Q: What does r²SCAN+rVV10//rev-vdW-DF2 give for the bond scission of adsorbed CH₃C(CH₃)OH that gives CH₃C(CH₃)O* and H* on ruthenium (0001) (remark: not checked against measurements)?
A: The surface reaction energy ΔE, each adsorbate in its own cell is -0.57 eV.

Q: What does r²SCAN with a full core hole give for an O atom (neighbours Ga at 1.90 Å (which has 4 O), Zn at 1.96 Å (3 O), Zn at 2.08 Å (4 O), In at 2.26 Å (5 O); 2.98 Å from the defect) at an O vacancy (charge +2; the missing O was bonded to 1 In and 2 Zn; nearest metals Zn at 2.2 Å, In at 2.6 Å, Zn at 2.9 Å, Zn at 3.2 Å and In at 3.2 Å) in a-InGaZnO (In:Ga:Zn = 3:1:2) (1 eV smearing, energy calibration from the experimental ZnO peak position) (remark: not checked against measurements; a learned potential made the glass)?
A: The O K-edge absorption cross section at the 1st of 2 peaks is 1.24 Mb and the X-ray absorption cross-section σ at the 2nd of 2 O K-edge peaks is 0.95 Mb.

Task: estimate the HSE06 on r²SCAN geometries result for an O atom (bonded to 1 In, 2 Ga and 1 Zn; 3.18 Å from the defect) at an O vacancy (charge 0; the missing O was bonded to 1 In and 3 Zn; nearest metals Zn at 1.7 Å, Zn at 1.9 Å, In at 2.0 Å, Zn at 2.5 Å and Ga at 3.5 Å) in amorphous InGaZnO₄ (a-InGaZnO₄) (remark: such values missed their lab check; a learned potential made the glass; it may ionize in a larger cell).
Answer: ¹⁷O quadrupole coupling constant (C_Q) 1.66 MHz

Task: estimate the LAK on r²SCAN geometries result for a Zn atom (bonded to 5 O; 3.64 Å from the defect) at an O vacancy holding one H (charge +1; as H on metal; the missing O was bonded to 1 In and 3 Zn; nearest metals Zn at 1.9 Å, Zn at 2.0 Å, In at 2.3 Å, Zn at 2.4 Å and Zn at 3.1 Å) in a-InZnO (In:Zn = 1:3) (remark: such values missed their lab check; a learned potential made the glass).
Answer: C_Q(⁶⁷Zn) 17.7 MHz

Task: estimate the r²SCAN-D4/SMD//B3LYP-D4 with 12 explicit outer waters result for the aqueous equilibrium [Au(S2O3)(H2O)]⁻ + S2O3²⁻ ⇌ [Au(S2O3)2]³⁻ + H2O (ligand, in any protonation state: thiosulfate) (remark: the same calculation in ωB97M-V/SMD missed its lab check; the method's mean absolute error on like measurements is 1.9 log units).
Answer: log10 of the stability constant at 25 °C 9.9

Q: What does PBEsol on r²SCAN+rVV10 geometries give for a free-standing (100) film of 5 cation layers cut from rutile (P42/mnm) TiO2 (bare) (remark: not checked against measurements; these methods wrongly put other TiO2 phases below rutile)?
A: The relative energy with respect to the bulk rutile phase (P42/mnm) is 286.0 meV per cation.

Q: What does r²SCAN+rVV10 give for a Ru atom (bonded to 4 O) of intact adsorbed RuO4 on bare Mo(110) surface (coverage = 0.89/nm2) (remark: partly dissociated, with a bond stretched by over 18%; at best metastable, as a reacted form is lower)?
A: The d_min(Ru–O) is 1.65 Å, the d_max(Ru–O) is 2.08 Å and the vertical distance above the highest heavy atom of the adsorbate-free surface is 2.7 Å.

Q: What does RPBE ΔSCF on r²SCAN+rVV10 geometries give for a C atom (in C3H9Pt; bonded to 3 H and Pt, and to Ti of the surface; one of 2 alike) of reacted Pt(MeCp)Me3 (split into C3H9Pt (on Si and Ti) and C6H7 (on Ti)) on pristine C54 TiSi₂(001) (coverage = 0.64/nm2) (remark: its lab check passed, but had no case like this; the thin slab distorts; the surface is metastable, as it has a lower form; other products may be lower)?
A: The BE(C 1s) relative to the Fermi edge with single-line experimental calibration is 284.37 eV.

Task: estimate the B2GP-PLYP-D3(BJ)//ωB97X-D3(BJ) result for dissociative electron ionisation of an isolated ReO₂Cl₂ molecule into ReO₂Cl⁺, atomic chlorine and 2 outgoing electrons (remark: not checked against measurements).
Answer: thermochemical onset at 0 K 12.95 eV

Q: What does r²SCAN+rVV10 give for AlCl3 adsorbed on amorphous Si2N2O with 1.7 NH2, 3.4 OH and 3.4 NH per nm² (coverage 0.85 per nm², intact) (remark: not checked against measurements; one small patch, and a learned potential made the glass; the surface is metastable, as it has a lower form; a bond of the surface opens)?
A: The adsorption energy relative to ½ Al₂Cl₆ is -1.64 eV.

Q: What does scalar-relativistic MP2 give for the Zr + Tl system (two neutral atoms in free space) (pair energy minus the sum of the isolated-atom energies, lowest state found) (remark: not checked against measurements; lacks spin-orbit coupling, which matters here; less sure, as one determinant describes the pair poorly)?
A: The energy relative to the separated atoms at R = 2.2 Å is 1.327 eV and the energy relative to the separated atoms at R = 2.6 Å is -0.892 eV.

Q: What does HSE06 on r²SCAN geometries give for an O atom (neighbours Zn at 1.97 Å (which has 4 O), In at 2.02 Å (4 O), In at 2.23 Å (6 O), In at 2.48 Å (6 O); 2.42 Å from the defect) at an O vacancy (charge +1; the missing O was bonded to 2 In and 2 Zn; nearest metals Zn at 1.8 Å, Zn at 1.9 Å, In at 2.0 Å, In at 2.4 Å and Ga at 3.7 Å) in a-InGaZnO (In:Ga:Zn = 2:1:1) (remark: not checked against measurements; a learned potential made the glass; it may ionize in a larger cell; this form is never the stable one in HSE06)?
A: The isotropic hyperfine interaction constant of the ¹⁷O nucleus is -49.6 MHz, the smallest-magnitude principal value of the ¹⁷O hyperfine tensor is -40.7 MHz, the principal ¹⁷O hyperfine coupling constant of intermediate magnitude is -41.2 MHz and the ¹⁷O HFC tensor principal value of greatest magnitude is -66.9 MHz.

Task: estimate the r²SCAN with HSE06 band edges result for the Al interstitial (Alᵢ) in zinc blende GeSi (under the most favourable growth conditions for the dopant, Δμ_Al = 0 eV relative to the elemental phase) (remark: a lower state may be missing; not checked against measurements).
Answer: formation energy E_f of the defect with charge +1 for a Fermi level at the top of the valence band 2.44 eV and midgap formation energy 2.99 eV

Q: What does ωB97M-V//ωB97X-D3(BJ) give for H + SiHCl₃ → H₂ + SiCl₃ (abstraction, gas phase)?
A: The Eckart tunneling coefficient of the highest-lying transition state at 100 °C is 2.1, the Eckart tunneling coefficient of the highest-lying transition state at 200 °C is 1.6, the Eckart tunneling coefficient of the highest-lying transition state at 300 °C is 1.4 and the Eckart tunneling coefficient of the highest-lying transition state at 400 °C is 1.3.

Q: What does harmonic transition-state theory on RPBE//rev-vdW-DF2 give for the reaction NH3* + F* → NH2* + HF* on Si-terminated CoSi2(111)?
A: The common logarithm of the rate constant of the back reaction in s⁻¹ per site, at 300 °C and unit coverages is 9.0.

Q: What does r²SCAN ΔSCF give for an Ag atom occupying a Si lattice site (Ag_Si) in quartz (silica) [P3₂21, no. 154] (charge -1, atom: Si with 4 O at 1.59 to 1.64 Å, 3.3 Å from the defect) (remark: such values missed their lab check; the frozen core may make Si's shifts 10 to 20% too large)?
A: The Si 2p core-level shift relative to the perfect crystal is -1.52 eV, the Si 2p initial-state CLS vs. defect-free bulk is -1.26 eV and the final-state relaxation contribution to the Si 2p BE shift from the perfect-lattice value is -0.26 eV.

Task: estimate the ωB97M-V//ωB97X-D3(BJ) result for gaseous ZrF4(C2H4) (name: (ethylene)tetrafluorozirconium) (remark: not checked against measurements).
Answer: IE_v 11.62 eV, adiabatic ionization energy (cation is a weakly bound complex of fragments) 10.12 eV, electron affinity (adiabatic) 1.15 eV and anion vertical electron detachment energy (VEDE) 2.61 eV

Task: estimate the r²SCAN+rVV10 result for a free-standing (110) film of 8 cation layers cut from polar orthorhombic (Pca21) ZrO2 (polar axis c, with 2 H2O taken up on each face per 37 Å² cell) (remark: not checked against measurements).
Answer: mean bond distance from surface OH to its 3 neighbouring cations 2.28 Å and average Bader charge of surface OH bonded to 3 cations -0.70 e

Task: estimate the r²SCAN result for Te on O's site in monoclinic HfO2 [P21/c] (charge 0, on the O site with 3 Hf at 2.04 to 2.14 Å).
Answer: 3-atom average of the O net atomic charge (Bader) at 3.0 Å from the defect center -1.34 e, Q_O (Bader, single atom at r = 3.1 Å from the defect centre) -1.30 e, Q_O (Bader, single atom at r = 3.2 Å from the defect centre) -1.30 e, Q_Hf (Bader, single atom at r = 3.2 Å from the defect centre) 2.65 e, Q_Hf (Bader, single atom at r = 3.4 Å from the defect centre) 2.65 e and Q_O (Bader, single atom at r = 3.8 Å from the defect centre) -1.34 e

Q: What does ωB97M-V/C-PCM//B3LYP-D4 give for the neutral hydrolysis of the SiH₂-Si backbond in water on an edge of the H-capped Si10 cage model of Si(100) (neat H₂O, direct path not via an adduct, 3 added explicit H₂O) (remark: this method missed its lab check; no saddle was found, so a constrained structure stands in for it)?
A: The Gibbs energy of the first transition state relative to the separated reactants (Si-O forms, Si-Si breaks and 2 H transfers, 25 °C) is 133.6 kJ/mol.

Q: What does r²SCAN+rVV10//rev-vdW-DF2 give for the reaction Al(CH3)3* → Al(CH3)2* + CH3* on Al/Ni-terminated NiAl(110) precovered with 3.2 CH2CHCH2 per nm² (in-plane cell area 0.94 nm²) (remark: the same calculation in rev-vdW-DF2 missed its lab check on clean surfaces' barriers; the saddle has no imaginary mode on a rigid slab)?
A: The forward activation barrier from the adsorbed reactant is 0.25 eV and the transition-state energy referenced to the vapour-phase reactant is -0.57 eV.

Task: estimate the PBE0-D3(BJ)//ωB97X-D3(BJ) result for the gas-phase dissociative ionization e⁻ + WO(NH2) → W(NH2)⁺ + O + 2 e⁻ (remark: not checked against measurements).
Answer: thermochemical onset at 0 K 14.04 eV

Task: estimate the r²SCAN+rVV10 result for the reaction Ni* + 2 F* + Sn(acac)2(g) → Ni vacancy + NiF(acac)(g) + SnF(acac)(g) at a top Ni atom (originally bonded to 5 F) on (110) NiF₂ surface (surface area of 1.20 nm² per cell) (remark: this method missed its lab check on which materials etch).
Answer: total reaction energy per atom removed 4.58 eV

Task: estimate the HSE06 ΔSCF result for an Al atom (bonded to 5 O at 1.79 to 2.04 Å; 1.7 Å from the defect's centre; 2.0 Å into the amorphous Al2O3 from the interface) at an O vacancy (charge +2; 0.3 Å into the amorphous Al2O3 from the interface) in a stack of non-crystalline ZrO₂ layer over a non-crystalline Al₂O₃ underlayer (remark: atoms' shifts narrowly missed their lab check; one small model of the interface; includes a wider rearrangement of the stack; atoms move off their sites; the defect has rebonded away from its first site; the frozen core made Al's shifts 12% off in test molecules; not converged with the cell's size).
Answer: Al 2p core-level shift with respect to the mean binding energy in the interior of a-Al₂O₃ without the defect 0.50 eV